- BiCdO3 (R3): DFT (r2SCAN) energy above the hull (EAH) 22 meV atom⁻¹, cohesion energy 3.53 eV/atom, crystal density 8.51 g/cm³, formation energy with SOC -1.055 eV/atom